Calculated properties

Compound & System & Method & Remark & Transition level above valence band of amorphous La2O3 (0/-1) [eV] & Transition level above valence band of amorphous La2O3 (-1/-2) [eV] \\
\hline
interstitial O near the interface of amorphous La2O3 on amorphous SiO2 & 1.8 Å into the amorphous La2O3 from interface 1, bonded to 4 La at charge +2, bonded to 4 La at charge -2 & HISS & one site in one model; a metastable level in HSE06; includes a wider rearrangement of the stack; the defect moves or rebonds away from this site; not converged with the cell's size; the same calculation in HSE06 missed its lab check & 3.00 & 1.54 \\